First-principles data

InGaAlAs3 (Cm)
functional: LDA
remark: doubtful: the gap is so narrow that the bands may be crossed or inverted
computed energy band gap: 0.02 eV

SnZnTe2 (I4/mcm)
functional: LDA
volume per atom: 25.3 Å³ per atom

TiPb2S6 (P-3m1), +1.5% biaxial strain in (0001), no Poisson relaxation
functional: PBE0
remark: doubtful: the step to a band edge, which was taken from another method's bands, may not hold here
computed minimum direct energy gap: 1.770 eV

SnAl3 (Cmmm)
functional: PBE
remark: doubtful
mean Fermi speed: 11.09 10⁵ m/s

WReO6 (P4/mmm), -1.2% biaxial strain in the (001) plane
functional: PBE
volume per atom: 13.4 Å³ per atom

TaNbSe2Te2 (P3m1)
functional: PBE+D3(BJ)
formation energy from the elements: -0.59 eV/atom

W2CoPtP2 (Pmn2_1), biaxial ε∥ = -0.5%, (001) plane
functional: PBE
cell parameter a: 3.943 angstrom
lattice constant b: 5.793 angstrom
unit-cell parameter c: 7.070 angstrom
theoretical density: 14.06 g/cm3
⟨dNN⟩: 2.255 angstrom
min. Co–1NN distance: 2.168 angstrom

tin antimonide (P6/mmm), under 3 GPa
functional: r²SCAN
cell parameter a: 3.199 angstrom
unit-cell parameter c: 6.046 angstrom
theoretical density: 7.453 g/cm3
⟨dNN⟩: 3.023 angstrom
min. Sb–1NN distance: 3.023 angstrom
longest Sb–neighbour distance in the first coordination sphere: 3.199 angstrom
experiment: SnSb (B1, Fm-3m) at ambient pressure: density 6.94 g/cm³